{"compound": "monoclinic BaI2O6", "space_group": "C2/c, No. 15", "system": "substitutional La on the Ba site, sublattice concentration 1/4", "method": "PBEsol+D3", "remark": "doubtful: it includes the strain energy of another functional's geometry", "substitution energy E_sub [eV]": -0.71}
{"compound": "orthorhombic ordered In0.25Ga0.25Al0.5Sb", "space_group": "Amm2, No. 38", "system": "substitutional Zn on the Ga site (site 2 of 2), sublattice concentration 1/4", "method": "LDA", "remark": "doubtful: it includes the strain energy of another functional's geometry", "substitution energy E_sub [eV]": 0.49}
{"compound": "rhombohedral GeSi11", "space_group": "R3, No. 146", "system": "substitutional As on the Ge site, sublattice concentration 1/4", "method": "PBEsol", "remark": "doubtful", "substitution energy E_sub [eV]": 0.35}
{"compound": "rhombohedral Ti4W4C5", "space_group": "R3m, No. 160", "system": "substitutional Zr on the Ti site (3-fold site), sublattice concentration 1/8", "method": "r2SCAN+SOC", "substitution energy E_sub [eV]": 0.38}
{"compound": "orthorhombic AgSn5", "space_group": "Fmmm, No. 69", "system": "substitutional In on the Ag site, sublattice concentration 1/4", "method": "r2SCAN", "remark": "doubtful: this method may have relaxed the cell to another structure than the given one", "substitution energy E_sub [eV]": -0.12}
{"compound": "monoclinic Al3PAs2", "space_group": "Pm, No. 6", "system": "substitutional Sb on the P site (site 1 of 2), sublattice concentration 1/8", "method": "MACE-MPA-0+D3(BJ) (machine-learned potential)", "substitution energy E_sub [eV]": 1.19}
{"compound": "tetragonal zinc selenogallate", "space_group": "P-42m, No. 111", "system": "substitutional As on the Se site, sublattice concentration 1/16", "method": "r2SCAN", "substitution energy E_sub [eV]": 1.64}
{"compound": "indium orthovanadate-I", "system": "substitutional Ge on the O site (site 4 of 5), sublattice concentration 1/16", "method": "LDA", "remark": "doubtful: it includes the strain energy of another functional's geometry", "substitution energy E_sub [eV]": 4.65}
{"compound": "Ti4Pt3", "space_group": "R-3", "system": "Hf substituting for Ti (site 2 of 3), 1 in 16", "method": "optB88-vdW", "remark": "doubtful: it includes the strain energy of another functional's geometry", "substitution energy E_sub [eV]": 0.13}
{"compound": "tetragonal Sc2VO5", "space_group": "I-4, No. 82", "system": "substitutional Sb on the vanadium site (4-fold site), sublattice concentration 1/5", "method": "r2SCAN+rVV10", "remark": "doubtful: it includes the strain energy of another functional's geometry", "substitution energy E_sub [eV]": 4.42}
{"compound": "orthorhombic Ba2WO5", "space_group": "Pnma, No. 62", "system": "substitutional Au on the W site, sublattice concentration 1/4", "method": "HSE06", "remark": "doubtful: it includes the strain energy of another functional's geometry", "substitution energy E_sub [eV]": 12.50}
{"compound": "monoclinic ordered In0.8Al0.2P0.2Sb0.8", "space_group": "Cm, No. 8", "system": "substitutional Cd on the In site (site 2 of 4), sublattice concentration 1/12", "method": "LDA", "remark": "doubtful: it includes the strain energy of another functional's geometry", "substitution energy E_sub [eV]": 0.41}
{"compound": "SiC", "space_group": "P3m1", "system": "Ge substituting for C (site 1 of 5), 1 in 35", "method": "MACE-MPA-0 (machine-learned potential)", "substitution energy E_sub [eV]": 4.36}
{"compound": "Nb2MoRu", "space_group": "Fm-3m", "system": "W substituting for Mo, 1 in 8", "method": "HSE06", "remark": "doubtful: it includes the strain energy of another functional's geometry", "substitution energy E_sub [eV]": 0.42}
{"compound": "Li2PtO3", "space_group": "C2/m", "system": "Cd substituting for Li (site 1 of 3), 1 in 12", "method": "HSE06", "substitution energy E_sub [eV]": 4.34}
{"compound": "cubic Ba2TiTaO6", "space_group": "Fm-3m, No. 225", "system": "substitutional Hf on the Ta site, sublattice concentration 1/4", "method": "r2SCAN", "substitution energy E_sub [eV]": -1.98}
{"compound": "Fr3Cu3As2", "space_group": "R-3m", "system": "Sb substituting for As, 1 in 8", "method": "r2SCAN+D3(BJ)-ATM", "substitution energy E_sub [eV]": 0.29}
{"compound": "trigonal LaNiIn", "space_group": "P31m, No. 157", "system": "substitutional Zn on the In site, sublattice concentration 1/9", "method": "MACE-MPA-0 (machine-learned potential)", "substitution energy E_sub [eV]": 0.38}
{"compound": "tetragonal SnGe9Si2", "space_group": "P-4m2, No. 115", "system": "substitutional In on the Sn site, sublattice concentration 1/4", "method": "PBEsol", "substitution energy E_sub [eV]": 0.17}
{"compound": "orthorhombic HfPtSi", "space_group": "Pnma, No. 62", "system": "substitutional Ga on the Si site, sublattice concentration 1/8", "method": "TM", "remark": "doubtful: the cell isn't fully relaxed", "substitution energy E_sub [eV]": 0.87}
{"compound": "triclinic ordered Hf0.25Zr0.5Ti0.25S2", "space_group": "P1, No. 1", "system": "substitutional Br on the S site (site 8 of 8), sublattice concentration 1/16", "method": "HSE06+D3(BJ)", "substitution energy E_sub [eV]": 0.35}
{"compound": "tetragonal AgZn2InTe4", "space_group": "I-42m, No. 121", "system": "substitutional Cu on the Zn site, sublattice concentration 1/8", "method": "r2SCAN+SOC", "remark": "doubtful: it includes the strain energy of another functional's geometry", "substitution energy E_sub [eV]": 1.05}
{"compound": "SrLa2ZrO6", "space_group": "R3", "system": "Ti substituting for Zr, 1 in 4", "method": "HSE06", "substitution energy E_sub [eV]": 1.23}
{"compound": "4H-tin(IV) sulfide", "system": "substitutional Be on the Sn site, sublattice concentration 1/8", "method": "PET-OMAD-S (machine-learned potential)", "remark": "doubtful: it includes the strain energy of another functional's geometry", "substitution energy E_sub [eV]": 0.34}